{"compound": "Sc2Au3In", "space_group": "P-3m1", "system": "neutral Au vacancy (next to 6 Au, 3 In and 5 Sc), 36-atom cell", "method": "HSE", "D(E) averaged from about 0.4 eV below to about 0.4 eV above E_F [states/eV per atom]": 0.403}
{"compound": "hafnium gallium carbide (Hf₂GaC)", "space_group": "P6₃/mmc", "system": "(112̄0) facet, slab thickness = 6.5 Å", "method": "HSE", "calculated VBM–CBM gap [eV]": 0.0}